harmonic transition-state theory on RPBE//rev-vdW-DF2 run on cleavage of iodine from surface-bound AlI₂, with AlI and I both staying adsorbed, on Al₃Ti(110) terminated by aluminum finished: log10(k_1/s⁻¹), forward step, T = 200 °C = 10.0, log10(k_1/s⁻¹), forward step, T = 300 °C = 10.4, log10(k_1/s⁻¹), forward step, T = 400 °C = 10.7, log10 of the site-normalized backward rate constant in s⁻¹ at unit coverages, 300 °C = 11.9
r2SCAN+rVV10 run on (0001)-oriented wurtzite AlN between short-circuited oxygen-terminated IrO₂(101) electrodes, 8 cation planes thick, rutile IrO2 strained to fit the film, single domain, polarized from bottom to top, with one N moved from the film's outermost layer into the electrode at the bottom interface, one per 50 Å², neutral cell (remark: not checked against measurements; an electrode reconstructed; the vacancy moved or changed its form; the defect is spread over several sites) finished: shortest vacancy–O distance after geometry optimization = 0.12 angstrom, shortest vacancy–N distance after geometry optimization = 2.57 angstrom, shortest vacancy–Ir distance after geometry optimization = 1.92 angstrom, shortest vacancy–Al distance after geometry optimization = 2.00 angstrom, distance from the moved N to the nearest O (after relaxation) = 2.45 Å, distance from the moved N to the nearest Ir (after relaxation) = 1.88 Å
r2SCAN+rVV10 run on Si(100)-(2×1):OH,H (1 OH + 1 H per dimer, all OH on one side of the row), reaction O-H* + SiH(NMe2)3 → O-SiH(NMe2)2* + HNMe2 (first ligand exchange), 1.18 nm² supercell (remark: not checked against measurements) finished: initial-state adsorption energy ΔE_ads (negative if energetically favourable) = -0.82 eV, E(separated products) − E(separated reactants) = -1.18 eV, reaction energy from separated reactants to separated products at the most favorable site found = -1.25 eV, energy change on going from infinitely separated reactants to surface-bound products, before any desorb = -1.60 eV, energy cost of releasing the product molecule from the surface into the gas phase = 0.42 eV
harmonic transition-state theory on RPBE//rev-vdW-DF2 run on surface reaction NH₃(ads) + O(ads) → NH₂(ads) + OH(ads) on Si-terminated IrSi(011) (lattice parameters b < a < c) (remark: the saddle is mainly another motion than the bond's breaking) finished: log10 of the site-normalized backward rate constant in s⁻¹ at unit coverages, 300 °C = 1.6
PBE0-D3(BJ)/SMD//B3LYP-D4 with no outer waters run on aqueous conversion of [MnF(OH)(H2O)4] (octahedral, sextet) to [MnF(OH)(H2O)2] (tetrahedral, sextet), water gained or lost referenced to the liquid (remark: not checked against measurements) finished: standard Gibbs free energy change at 25 °C = -9.1 kJ mol⁻¹
rev-vdW-DF2//r2SCAN+rVV10 run on Br-adsorbed Al(110) (θ = 1.1 Br/nm², initially adsorbate-free surface), reaction 1/2 Br2(g) → Br(surface), 0.90 nm² surface cell (remark: r2SCAN+rVV10 missed its lab check) finished: mean differential reaction energy over the range from zero to this coverage = -2.03 eV
RPBE//rev-vdW-DF2 run on CH₃CO* → CH₃C* + O* on Al/Rh-terminated RhAl(110) finished: transition-state energy relative to the adsorbed reactant = 1.38 eV
DFT (r2SCAN) run on amorphous InGaZnO4, In atom (bonded to 6 O at 2.06 to 2.50 Å), defect-free, quenched sample 7 (remark: such values missed their lab check, which had only other elements; a learned potential made the glass) finished: C_Q(¹¹⁵In) = 318 MHz, electric-field-gradient (EFG) asymmetry η = 0.68
transition-state theory on r2SCAN+rVV10 (no better than guessing on published processes) run on clean Ru(0001) vs. methylated amorphous SiO₂ as a proxy for SiOCH, with Si-CH₃ and OH densities of 2.8 and 1.4 nm⁻², initial uptake of RuO4 after the inhibitor aniline (100 Pa; a full layer wherever it stays), precursor partial pressure 10 Pa (remark: this method missed its lab check on sticking probabilities; first steps on ideal surfaces, not a film's selectivity; one patch of a glass that a learned potential made; the slab may have a lower form; this approach missed its lab check on selectivity; uptake on Ru(0001) may be too high; uptake on SiOCH is rough) finished: log10 of the Ru(0001)/SiOCH uptake rate ratio at 150 °C = 13.2, log10 of the Ru(0001)/SiOCH uptake rate ratio at 250 °C = 11.5, log10 of the Ru(0001)/SiOCH uptake rate ratio at 350 °C = 10.2
LAK on r2SCAN geometries run on a-In–Ga–Zn–O with cation ratio In:Ga:Zn = 2:1:1, In atom (neighbours O at 2.04, 2.12, 2.18, 2.27 and 2.27 Å; nearest metal Ga at 3.03 Å; 2.42 Å from the defect) at an O vacancy (charge +1; the missing O was bonded to 2 In and 1 Ga; nearest metals Ga at 1.8 Å, In at 2.1 Å, In at 2.4 Å, In at 2.8 Å and Ga at 3.4 Å) (remark: a learned potential made the glass; this form is never the stable one in HSE06) finished: s-channel spin population in the atom's projector augmented-wave sphere = 0.002 electrons, α minus β p-electron population in the atom's PAW sphere = 0.001 electrons, on-site d spin population (PAW sphere) = 0.001 electrons
hybrid DFT (HSE06) run on GaAl₇N₈ (Cm, No. 8), interstitial phosphorus atom, ordered alloy (remark: this charge state isn't settled) finished: nearest-neighbor P-N distance (charge state +5) = 1.65 angstrom, nearest-neighbor P-N distance (charge state +3) = 1.72 angstrom, nearest-neighbor P-N distance (charge state 0) = 1.62 angstrom, nearest-neighbor P-N distance (charge state -1) = 1.70 angstrom
DD-PBE0 on HSE06 geometries run on m-hafnium(IV) oxide, interstitial tungsten atom, charge -1, spin 1/2, about C1 symmetry, nucleus: W with 5 O at 2.11 to 2.28 Å and 2 Hf at 2.55 to 2.58 Å, part of the defect and with the most spin (remark: transition-metal guests' couplings missed their lab check; the orbital term is left out, and may be large; the isotropic part lacks core polarization) finished: b(¹⁸³W) (hyperfine tensor with A∥ = a + 2b) = -23.1 MHz
RPBE at r2SCAN's lattice run on alpha-quartz silicon(IV) oxide, tin-carbon pair (Sn_Si–C_Si), charge 0, C1 symmetry, local vibrational mode: the 3rd highest of 5, in a phonon gap (remark: its lab check passed, but had no case like this; the structure may be metastable in r2SCAN) finished: ω_harm = 941 cm-1
PBEsol on HSE06 geometries run on β-trisilicon tetranitride (P6₃/m, No. 176), interstitial silicon, charge -1, spin 1/2, about Cs symmetry, nucleus: Si with 1 N at 2.08 Å and 1 Si at 2.28 Å, part of the defect and with the most spin finished: N↑ − N↓ in the atom's Voronoi cell = 0.606 electrons
HISS run on V_O filled by two H in amorphous In-Zn-O, In:Zn = 1:3 (remark: a learned potential made the glass; not checked against measurements) finished: σ(ΔE) over sites per H for vacancy filling from H₂(g), q_empty = 0, q_filled = 0, E_F = E_CBM = 0.25 eV, σ(ΔE) over sites per H for vacancy filling from H₂(g), q_empty = +2, q_filled = 0, E_F = E_CBM = 0.35 eV
RPBE on r2SCAN geometries run on aluminum(III) oxide, primary Al recoil, structure: corundum, PKA coordination: 6 O, cell: 190 atoms, temperature: 0 K, recoil angle to [0001]: ~3°, angle from head-on to a bonded neighbor: 46°, impact parameter: 0.1 Å (Al atom 2.6 Å ahead), recoil energy: 27.1 eV, one trajectory (remark: not checked against measurements) finished: highest potential energy of any trajectory frame, referenced to the ideal crystal = 17.02 eV